Q: What does DFT (PBE) give for a neutral O vacancy (site 2 of 3) in Ga2O3 [P-1] (Ga-rich limit, 30-atom supercell)?
A: The E_form is 1.36 eV.

Q: What does MACE-MPA-0 (machine-learned potential) give for a neutral Ge self-interstitial in Ge3N4 [I-43d] (Ge-rich limit, 28-atom supercell)?
A: The E_form is 6.89 eV.

Task: estimate the GFN1-xTB (tight binding) result for the neutral vacancy in hcp Ru [P63/mmc] (pure-element reservoirs, 36-atom supercell).
Answer: E_form 0.79 eV

Q: What does DFT (PBE) give for a neutral interstitial Li atom in diamond cubic Si (pure-element reservoirs, 54-atom supercell) (remark: doubtful: it includes the strain energy of another functional's geometry)?
A: The E_form is 0.37 eV.

Q: What does PET-OMat-S (machine-learned potential) give for neutral Ni on the Co site in CoNi [R-3m] (Co-rich limit, 32-atom supercell)?
A: The E_form is -0.04 eV.

Task: estimate the DFT (PBEsol) result for a neutral N vacancy in Ca2NH [P-3m1] (pure-element reservoirs, 36-atom supercell).
Answer: E_form 3.26 eV

Task: estimate the r2SCAN meta-GGA result for a neutral Si interstitial in GeSi5N8 [Pm] (28-atom cell, from the pure elements) (remark: doubtful: it includes the strain energy of another functional's geometry).
Answer: E_form 3.48 eV

Task: estimate the PET-OMAD-S (machine-learned potential) result for a neutral N vacancy in osbornite (TiN) (N-rich limit, 32-atom supercell).
Answer: E_form 2.83 eV

Q: What does DFT-LDA give for a neutral interstitial H atom in Y2TaNbO8 [C2] (pure-element reservoirs, 24-atom supercell) (remark: doubtful: it includes the strain energy of another functional's geometry)?
A: The E_form is 1.16 eV.

Task: estimate the DFT (PBEsol) result for a neutral Fe-on-Cr antisite in FeCr2S4 [Fd-3m] (28-atom cell, from the pure elements).
Answer: E_form 0.82 eV

Task: estimate the DFT (PBEsol) result for a neutral Al self-interstitial in InGaAlSb3 [Imm2] (biaxial ε_∥ = +2% on (100) ≡ {100}_tet, 30 atoms/cell, μ_i from the pure elements) (remark: doubtful).
Answer: E_form 1.64 eV

Task: estimate the rev-vdW-DF2 result for a neutral C vacancy (site 2 of 4) in NbSi3C4 [R3m] (pure-element reservoirs, 32-atom supercell) (remark: doubtful: it includes the strain energy of another functional's geometry).
Answer: E_form 0.75 eV